Computed values

amorphous HfAl2O5 network, one Ne atom, at one cell's bottleneck, in a ring of 2 Al, 2 Hf and 4 O atoms, centred 1.65 Å from the nearest atom of the undisturbed glass, closest contact Ne to Al 2.15 Å
functional: transition-state theory on r2SCAN+rVV10
remark: not checked against measurements; a learned potential made the glass; uncertain by an order of magnitude or more; a real film may be far more permeable
common logarithm of that cell's permeation coefficient in mol/(m s Pa) for a dilute gas at 25 °C: -65.0
common logarithm of that cell's permeation coefficient in mol/(m s Pa) for a dilute gas at 200 °C: -46.2
common logarithm of that cell's permeation coefficient in mol/(m s Pa) for a dilute gas at 400 °C: -36.7